Q: What does r²SCAN ΔSCF on r²SCAN+rVV10 geometries give for a B atom (bonded to 3 C, and to N of the surface) of intact adsorbed BMe3 on β-Si3N4(0001) with 6.0 NH2 and 6.0 NH per nm² (coverage 0.67 per nm²) (remark: its lab check passed, but had no case like this)?
A: The B 1s binding energy (referenced to the vacuum level of the adsorbate-free surface, calibrated to one measured line) is 192.22 eV.